First-principles data

- bare Ru(0001) surface, Cl atom (bonded to 3 Ru of the surface; one of 2 alike) of reacted Cl2 (split into 2 × Cl (on Ru)), coverage 0.99 per nm²: r2SCAN+rVV10 (remark: other products may be lower) minimum adsorbate–substrate bond length d(Cl–Ru) 2.47 angstrom, longest Cl–Ru bond length to the surface 2.48 angstrom, Δz above the uppermost heavy atom of the adsorbate-free surface 1.9 angstrom